Simulation summary

With r2SCAN+rVV10, we obtain for the (100) surface of RbBaPS4 (Pnma) (ending in RbS2 over Ba) a surface energy of 0.3 J/m2.
As measured, Te (P3121) has a work function of 4.7 eV (polycrystal, preferred literature value). Calculations on the (0 0 1) face of Te (tellurium) (C2/m) (top layer half a plane of Te, then Te and Te) with r2SCAN+rVV10 yield a work function of 4.7 eV.
With RPA+ on HSE06's orbitals, we obtain for vacancy-assisted diffusion of substitutional N on O sites in ZrO₂ (zirconia) (monoclinic, -1 charge state) (remark: this method missed its lab check) a migration barrier (along [0 1 0]) of 2.85 eV.
Calculations on a neutral vacant Pd site (Va(Pd)) in PdP₃ (palladium triphosphide) (Im-3) (Pd-rich limit) with r²SCAN yield a formation energy of 2.5 eV.
With HSE06, we obtain for O on As's site in CuPt-ordered GaAlAs2 (R3m) (site 3a at 0 0 0.12) (remark: further charges may be stable) a transition level above valence band (+1/-1) of 1.18 eV and a transition level below conduction band (+1/-1) of 0.53 eV.
Calculations on the (0 0 1) face of Ba₃GeO (I4/mcm) (top layer half a plane of Ba₂O, then BaGe) with r2SCAN+rVV10 yield a tensile surface stress averaged over directions of 0.5 N/m.
With HSE06, we obtain for the (11-23) face of huntite-type yttrium gallium borate (top layer half a plane of O, then half a plane of Ga, B, 2 O, half a plane of O, O, half a plane of B, Ga, 2 O, 2 O, B (out of BO) and 2 Ga, from the bulk band edges) an electron affinity of 1.8 eV.
Calculations on the (0001) face of Sr₃(BO₃)As (P6₃/mmc) (top layer half a plane of As, then Sr) with r²SCAN yield a filled surface states above valence top of 1.45 eV, an empty surface states below conduction bottom of 0.89 eV and a tensile surface stress averaged over directions of -0.4 N/m.
Calculations on Sb on Ge's site in BaCu6Ge2S8 (Pbcm) (site 4c at 0.01 0.25 0) with r2SCAN with HSE06 band edges yield a transition level above valence band (+1/0) of 1.03 eV, a transition level below conduction band (+1/0) of 1.06 eV, a transition level above valence band (0/-1) of 1.10 eV and a transition level below conduction band (0/-1) of 0.99 eV.
With r2SCAN with HSE06 band edges, we obtain for a vacant Ge site (Va(Ge)) in Ti₃GeO₈ (C222) (in the growth limit that most favours this defect) (remark: further charges may be stable) a formation energy with Fermi level at valence band top (charge +2) of 4.18 eV, a formation energy with Fermi level at valence band top (charge +1) of 4.78 eV, a formation energy with Fermi level at valence band top (charge 0) of 5.80 eV, a formation energy with Fermi level at valence band top (charge -1) of 7.69 eV, a formation energy with Fermi level at valence band top (charge -2) of 9.82 eV and a formation energy with Fermi level at valence band top (charge -4) of 12.53 eV.
Calculations on the (1 0 2) face of SrIrO₄ (Pbcm) (top layer O, then O and O) with r²SCAN yield a work function of 5.3 eV.
With r2SCAN with HSE06 band edges, we obtain for Cu vacancy in SrCuScS3 (Cmcm) (in the growth that favours it most) a formation energy with Fermi level at valence band top (charge +1) of 1.01 eV, a formation energy with Fermi level at valence band top (charge 0) of 0.82 eV and a formation energy with Fermi level at valence band top (charge -1) of 0.85 eV.